DFT results

Li2PbGeTeS2Se [#8] by optPBE-vdW (remark: doubtful: the cell and its end members may not have kept one structure) -> enthalpy of mixing ΔH_mix from the Cm end members Li2PbGeS3Se and Li2PbGeTe3Se 17.16 meV atom⁻¹